Simulation summary

| Formula | Symmetry | Method | Remark | Net magnetic moment [μB per atom] |
|---|---|---|---|---|
| Rb4BP2 | R-3m | r2SCAN+rVV10 | the magnetic order is undecided | 0.13 |
| V2Sb | I4/mmm | DFT-r2SCAN | the magnetic order is undecided | 0.00 |